HgCl·H2O (space group #5) | r2SCAN+D4 | ρ_calc 5.10 g cm⁻³ | E_hull (compound itself excluded from the hull) 40 meV per atom
ScZrRhPd (space group F-43m) | r2SCAN | ρ_calc 8.09 g cm⁻³ | E_hull (compound itself excluded from the hull) 58 meV per atom | cohesive energy (E_coh) 5.65 eV per atom | DOS at EF 0.77 per eV per atom
LuNiSi2P (space group #65), non-spin-polarized | r2SCAN | ρ_calc 6.95 g cm⁻³ | cohesive energy (E_coh) 5.08 eV per atom | DOS at EF 0.17 per eV per atom
HgInSb (space group #194) | r2SCAN+rVV10 | ρ_calc 8.85 g cm⁻³ | E_hull (compound itself excluded from the hull) 245 meV per atom | cohesive energy (E_coh) 1.95 eV per atom | DOS at EF 0.211 per eV per atom
MgCu2-type BaRh2 | r2SCAN | ρ_calc 9.39 g cm⁻³ | E_hull (compound itself excluded from the hull) 15 meV per atom | cohesive energy (E_coh) 4.46 eV per atom | DOS at EF 0.81 per eV per atom
PdAsP (space group P-1) | r2SCAN+rVV10 | ρ_calc 6.47 g cm⁻³ | E_hull (compound itself excluded from the hull) 49 meV per atom | cohesive energy (E_coh) 4.06 eV per atom
ThPaW2B4 (space group #31) | r2SCAN | ρ_calc 13.23 g cm⁻³ | E_hull (compound itself excluded from the hull) 122 meV per atom | cohesive energy (E_coh) 6.97 eV per atom | DOS at EF 0.75 per eV per atom
sodium metaborate (space group #62) | r2SCAN | ρ_calc 2.12 g cm⁻³ | cohesive energy (E_coh) 5.63 eV per atom; vs experiment: NaBO2 (hexagonal, R-3c): density 2.464 g/cm³
elpasolite Cs2KLuF6 | r2SCAN | ρ_calc 4.80 g cm⁻³ | E_hull (compound itself excluded from the hull) -22 meV per atom | cohesive energy (E_coh) 4.77 eV per atom
BaIBr (space group Pnma) | r2SCAN+rVV10 | ρ_calc 5.16 g cm⁻³ | E_hull (compound itself excluded from the hull) -46 meV per atom | cohesive energy (E_coh) 4.09 eV per atom; vs experiment: BaIBr (Pnma): density 5.2 g/cm³ (single crystal, Eu-doped)
LiSrAs (space group P63/mmc) | r2SCAN+rVV10 | ρ_calc 4.00 g cm⁻³ | E_hull (compound itself excluded from the hull) -68 meV per atom | cohesive energy (E_coh) 3.42 eV per atom
sodium hexafluoroferrate (space group #146) | r2SCAN+U | ρ_calc 3.09 g cm⁻³ | E_hull (compound itself excluded from the hull) 9 meV per atom
Hg3NbOF5 (space group Cm) | vdW-DF3-opt2 | ρ_calc 6.99 g cm⁻³ | E_hull (compound itself excluded from the hull) 13 meV per atom
Ga3Al2P3S3 (space group #25) | r2SCAN | ρ_calc 3.22 g cm⁻³ | E_hull (compound itself excluded from the hull) 37 meV per atom | cohesive energy (E_coh) 3.97 eV per atom
Na3Li3Al2F12 (space group #230) | r2SCAN | ρ_calc 2.83 g cm⁻³ | E_hull (compound itself excluded from the hull) -8 meV per atom | cohesive energy (E_coh) 4.74 eV per atom; vs experiment: density 2.774 g/cm³
InBi (space group P4/nmm) | vdW-DF3-opt2 | ρ_calc 8.88 g cm⁻³ | E_hull (compound itself excluded from the hull) 1 meV per atom | DOS at EF 0.21 per eV per atom